crystal & system & functional & remark & result \\
\hline
a-SiO$_{2}$ & reaction Si-O + H2 → Si-H + H-O of one molecule with one Si-O bond, attack on Si bonded to 4 O, cleaving one typical 1.62 Å bond to O that bridges 2 Si at 139° & r2SCAN on r2SCAN+rVV10 geometries & barely checked against measurements; a learned potential made the glass; probably about 0.2 eV too low, to judge by coupled cluster on molecules; the highest of 2 saddles & transition-state energy relative to the gas-phase molecule and pristine glass 2.83 eV; E$_{a}$ (from the molecule's lowest state next to the bond) 2.78 eV \\
β-phase Si$_{3}$N$_{4}$(0001) covered by 6.0 OH and 6.0 NH per nm² & reaction O-H* + HfCl4 → O-HfCl3* + HCl at a full inhibitor layer of bis(dimethylamino)dimethylsilane (bound by SiMe2(NMe2)2 + H* → SiC4H12N* + C2H7N; 2.0 per nm²), 1.50 nm² periodic slab model & rev-vdW-DF2//r2SCAN+rVV10 & not checked against measurements; the slab has a lower form & transition-state level, with the zero of energy at the separated reactants 0.81 eV; activation barrier from the adsorbed state 1.48 eV; shift of the transition-state energy by the inhibitor, inhibited less uninhibited surface, each at its best site 0.51 eV; reaction energy with the products still adsorbed, referenced to the separated reactants 0.73 eV; overall reaction energy, separated reactants to separated products 0.76 eV \\